1. Mo3Si (Pm-3n), F in an interstitial position (F_i), another low site, F next to 1 Si and 3 Mo, 1.35 Å from the nearest ideal Si site: RPBE on rescaled r2SCAN geometries (remark: not checked against measurements) energy relative to the most stable r2SCAN site (F with 1 Si and 3 Mo neighbors) excluding zero-point energy 0.01 eV
2. Ta2C (P-3m1), interstitial H, another low site, H next to 6 Ta and 2 C, 2.17 Å from the nearest ideal Ta site: RPBE on rescaled r2SCAN geometries (remark: not checked against measurements) energy above the r2SCAN ground-state configuration (H coordinated by 4 Ta, ZPE not included) 0.10 eV